Simulation summary

1. Pb4Te3Se (Pm-3m, #221): LAK (remark: doubtful: the cell and its end members may not have kept one structure) energy of mixing from PbTe and PbSe in the Fm-3m structure 24.99 meV/atom